Computed values

## Ga4Al4N4As3P in R3m
AM05 results
remark: doubtful: it includes the strain energy of another functional's geometry
E_mix (ref. GaAlNP and GaAlNAs, both R3m): 3.080 meV atom⁻¹